Calculated properties

Ca3SeTe2 in P-3m1 / PET-MAD-S 1.6 (machine-learned potential) / volume 30.3 Å³ per atom
BaMgBiH in P4/nmm, (100) surface, 9.4 Å thick film / HISS / calculated smallest direct gap 1.787 eV